Calculated properties

## chalcopyrite CuBSe2 (I-42d), Sn substituting for Cu, 1 in 8
MACE-MPA-0+D3(BJ) (machine-learned potential) results
substitution energy: 1.6 eV